Computed values

At the HISS level, Cs1 S2 Sc1 (11-20) [P6_3/mmc] (3.8 Å film) shows a CBM depth below vacuum of 1.6 eV.

According to r²SCAN+D3(BJ), a nanosheet of ordered ReS0.5Se0.5Te [P-1] (1 layer) has a CBM depth below vacuum of 4.0 eV.